Simulation summary

According to rev-vdW-DF2, the elementary step CH2CH* → CH2* + CH* on RuAl(110) with mixed Al/Ru termination (remark: not checked against measurements) has a reaction energy with each species adsorbed separately of -0.18 eV.
At the rev-vdW-DF2 level, HCHO* → CH2* + O* on Rh(111) precovered with 11.9 F/nm² (1.01 nm² surface supercell) (remark: not checked against measurements) shows a reaction energy with each species adsorbed separately of 1.04 eV.
At the rev-vdW-DF2 level, the bond-breaking step that turns adsorbed CH3CH2NHCH3 into adsorbed CH3CHNHCH3 plus hydrogen adatom on Co/Si-terminated CoSi2(110) (remark: not checked against measurements) shows a reaction energy with each species adsorbed separately of -0.11 eV.
According to r²SCAN+rVV10, the reaction Sn-O + H2 → Sn-H + H-O of one molecule with one Sn-O bond in ZnSnO3 in non-crystalline form (at a representative 2 Å Sn–O bond, with the attacked Sn coordinated by 5 O, and the leaving O by 2 Sn and 1 Zn at 126° and 132° to that bond) (remark: this method missed its lab check on reaction energies; a learned potential made the glass; the search is unsure in glasses with a metal; reducing the cations instead may be far more favourable; the attacked bond doesn't fully break) has a net reaction energy E_rxn (reference: molecule in vacuum and empty glass matrix, negative values favorable) of 0.98 eV.
According to RPBE//r²SCAN+rVV10, the reaction O-H* + AlCl3 → O-AlCl2* + HCl (first ligand exchange) on a-Ta2O5 surface, OH coverage 4.7 nm⁻² (surface cell area 1.27 nm²) (remark: not checked against measurements; one patch of a glass that a learned potential made) has a reaction energy from separated reactants to separated products of -1.14 eV, an overall reaction energy at the best site found, separated reactants to separated products of -1.30 eV, a pre-desorption reaction energy, from separated reactants to adsorbed products of -1.13 eV and a desorption energy of the gas-phase product of -0.01 eV.
At the rev-vdW-DF2 level, dissociation of adsorbed Pt(CO) into adsorbed Pt and adsorbed CO on Si-terminated PtSi(011) (axes b < a < c) precovered with 15.8 Si atoms/nm² (1.58 nm² surface supercell) (remark: this method puts whole depositions too far uphill; the surface itself rearranges; the search may have missed a lower arrangement of the layer) shows a reaction energy with each species adsorbed separately of 0.54 eV.
According to optB88-vdW//rev-vdW-DF2, the elementary step CH3CH2OH* → CH2CH2OH* + H* on Ru(0001) precovered with 1.9 cyclopentadienyl groups per nm² (1.59 nm² surface supercell) (remark: not checked against measurements) has a reaction energy with each species adsorbed separately of -0.06 eV.
According to HSE06-D3(BJ)//r²SCAN+rVV10, the etch step *OH + *OH → *O + H2O(g) (H2O forming from OH and a neighbouring OH; once the site has reacted with 2 HF) on pristine monoclinic ZrO2(001) (1.07 nm² supercell) (remark: not checked against measurements; the initial surface may have a lower form; the surface is metastable, as it has a lower form) has an energy change on reaction to the separated products of 2.37 eV and a ΔE to the adsorbed products, before desorption of 0.99 eV.
At the RPBE//r²SCAN+rVV10 level, the reaction O-GaMe2* + Me2NNH2 → O-GaMe(NHNMe2)* + CH4 (co-reactant's ligand exchange; following O-H* + GaMe3 → O-GaMe2* + CH4; the grafted Ga is bonded to one O and one OH of the surface) on α-cristobalite SiO2(101) with 4.9 single silanols per nm² (1.63 nm² cell) (remark: not checked against measurements) shows a reaction energy from separated reactants to separated products of -0.45 eV, a reaction energy ΔE at the best site sampled, with reactants and products at infinite separation of -0.03 eV, a pre-desorption reaction energy E_rxn (vs. separated reactants) of -0.24 eV and an E_des of the gas-phase product of -0.22 eV.
According to RPBE//r²SCAN+rVV10, the reaction O-H* + O-Ti(NEt2)3* → (O)2Ti(NEt2)2* + HNEt2 (later ligand exchange; following O-H* + Ti(NEt2)4 → O-Ti(NEt2)3* + HNEt2; the grafted Ti is bonded to one O of the surface) on hydroxylated anatase TiO2(001), with 4.7 terminal OH per nm² (1.28 nm² cell) (remark: not checked against measurements) has a reaction energy to the separated products at the best site found of -1.13 eV.
According to HSE06-D3(BJ)//r²SCAN+rVV10, the etch step (*N)2(*NH)SiF + H2O(g) → (*N)(*NH)SiF(OH) + *NH (H2O breaking the Si-N back bond (to *N)) on amorphous Si3N4 surface bearing 4.3 fluorine atoms and 4.3 NH groups per square nanometer (reacting Si: initial d(Si-F) = 1.59 Å, d(Si-N) = 1.69, 1.80, 1.84 Å, 1.84 Å bond broken, 1.16 nm² supercell) (remark: not checked against measurements; its edge-sharing tetrahedra may be unusually reactive; one patch of a glass that a learned potential made; one site of one small amorphous model; the surface is metastable, as it has a lower form) has a ΔE (separated reactants → product) of -1.97 eV.
According to rev-vdW-DF2, the elementary step HI* → H* + I* on the Si-terminated TaSi2(10-12) surface bearing 6.5 pre-adsorbed I per nm² (1.53 nm² surface supercell) (remark: not checked against measurements; the surface itself rearranges; an adsorbed state may be short-lived; the search may have missed a lower arrangement of the layer) has a reaction energy with each species adsorbed separately of 0.00 eV.
At the RPBE//rev-vdW-DF2 level, the formation of SiH3SiH2SiH2* and H* from Si3H8* on the Ni/Si-terminated NiSi(111) slab with Cl preadsorbed at an areal density of 6.9 nm⁻² (1.16 nm² surface supercell) (remark: not checked against measurements; an adsorbed state may be short-lived; the layer rearranges into a higher form than its reference, and a lower one may exist) shows a reaction energy with each species adsorbed separately of -0.05 eV.
According to rev-vdW-DF2, the reaction TaH2Cp2* → TaH2(Cp)* + (Cp)* on N-terminated ε-TaN(10-11) (remark: this method puts whole depositions too far uphill; an adsorbate's ring lies on the surface, and has nearly left its metal) has a reaction energy with each species adsorbed separately of -1.30 eV.
At the optB88-vdW//rev-vdW-DF2 level, the reaction HfCl4* + SiCl3* → HfCl3* + SiCl4* on Si-terminated HfSi(210) (axes b < c < a) (remark: this method puts whole depositions too far uphill) shows a reaction energy with each species adsorbed separately of 2.30 eV.
According to optB88-vdW//rev-vdW-DF2, c-[C(O)CCHCHCHCH]* + O* → c-[C(O)CCCHCHCH]* + OH* on Ir(100) (remark: not checked against measurements) has a reaction energy with each species adsorbed separately of -0.14 eV.
At the r²SCAN+rVV10//rev-vdW-DF2 level, Al(N(CH3)2)2(C5H5)_ads → Al(N(CH3)2)2_ads + C5H5_ads on the Al-terminated Ni2Al3 (10-11) surface (remark: this method puts whole depositions too far uphill; an adsorbate's ring lies on the surface, and has nearly left its metal) shows a reaction energy with each species adsorbed separately of -0.33 eV.
At the r²SCAN+rVV10//rev-vdW-DF2 level, the decomposition of HCN* to CH* and N* on the Sc/Si-terminated (010) surface of ScSi indexed with c < a < b (remark: not checked against measurements) shows a reaction energy with each species adsorbed separately of -0.24 eV.
At the r²SCAN on r²SCAN+rVV10 geometries level, the reaction Si-O + HF → Si-F + H-O of one molecule with one Si-O bond in Y2Si2O7 in non-crystalline form (local geometry of one site picked for a low-energy final state: 1.65 Å bond from the attacked Si (4 O ligands) to the leaving O (bound to 1 Si and 2 Y, angles to the bond 92° and 122°)) (remark: the same calculation in r2SCAN+rVV10 missed its lab check on reaction energies; a learned potential made the glass; other bonds change too; the search is unsure in glasses with a metal; the molecule falls apart with no barrier) shows a net reaction energy E_rxn (reference: molecule in vacuum and empty glass matrix, negative values favorable) of -1.29 eV.
According to rev-vdW-DF2, the step Al(CH3)2* + ZrF4* → Al(CH3)2F* + ZrF3* on ZrAl3(110) (D0_23 structure, Al-terminated) (remark: this method puts whole depositions too far uphill) has a reaction energy with each species adsorbed separately of 0.46 eV.
According to r²SCAN+rVV10//rev-vdW-DF2, the reaction Mo(PF3)4* → Mo(PF3)3* + PF3* on Mo/Si-terminated tetragonal MoSi2(110) (remark: this method puts whole depositions too far uphill; a ligand is bound by another atom than usual) has a reaction energy with each species adsorbed separately of -1.09 eV.
At the RPBE//r²SCAN+rVV10 level, the etch step F2(g) → F (on a further Ge) + F (on the site's neighbour H), with the surface's Ge-H (the named bond) parted, which frees HF (the first reaction of F2 near the Ge-H end group's bond of (*Ge)2(*GeH)GeH) on (2×1)-reconstructed Ge(100) surface with each dimer atom capped by a single H (1.28 nm² supercell) (remark: not checked against measurements) shows a ΔE (separated reactants → product) of -4.04 eV.
At the rev-vdW-DF2 on r²SCAN+rVV10 geometries level, the reaction W-O + NH3 → W-NH2 + H-O of one molecule with one W-O bond in amorphous WO3 (at one 1.93 Å bond picked as typical, with the attacked W bonded to 6 O, and the leaving O to 2 W at an angle of 109° to the bond) (remark: the same calculation in r2SCAN+rVV10 missed its lab check on reaction energies; a learned potential made the glass; its cells are open ones, with large voids; the search is unsure in glasses with a metal; the attacked bond doesn't fully break) shows a net reaction energy E_rxn (reference: molecule in vacuum and empty glass matrix, negative values favorable) of 0.08 eV.
At the rev-vdW-DF2//r²SCAN+rVV10 level, the reaction CoCp(CO)2 → Co(C5H5)(CO)* + CO* (dissociative adsorption) on bare Cu(100) surface (surface cell area 1.01 nm²) (remark: not checked against measurements) shows a reaction energy ΔE, separated reactants → product of -1.39 eV.